Simulation summary

Calculations on Mg on Si's site next to interstitial C in 4H-SiC [P63mc] (4H polytype, charge -1, spin 1/2, on the quasi-cubic site of Si, about Cs symmetry, nucleus: Si with 5 C at 1.85 to 1.95 Å, 1.95 Å from the atom with the most spin) with HSE06 (remark: the isotropic part lacks core polarization) yield an isotropic ²⁹Si hyperfine coupling a of 35.6 MHz and an axial ²⁹Si hyperfine coupling b (A∥ = a + 2b) of -2.24 MHz.

Calculations on a defect pair of an O interstitial defect and a Se substitutional (O_i–Se_Si) in silicon (charge +1, spin 1/2, about Cs symmetry, nucleus: Si with 4 Si at 2.35 to 2.36 Å, 3.7 Å from the atom with the most spin, mean of 2 alike) with r²SCAN on HSE06 geometries (remark: probably depends on the cell's size; the isotropic part lacks core polarization) yield an isotropic ²⁹Si hyperfine coupling a of -19.0 MHz and an axial ²⁹Si hyperfine coupling b (A∥ = a + 2b) of -0.97 MHz.